DFT results

r2SCAN+rVV10 predicts that a single Nb adatom on the Au(111) surface (remark: the adatom is metastable, as it's lower once it enters or rearranges the surface) has an energy change on exchange with a surface atom of -2.188 eV. r2SCAN+rVV10 predicts that a lone Al atom adsorbed on Cu(100) with both in-plane lattice constants expanded by 1.5% has an energy change on exchange with a surface atom of -0.171 eV.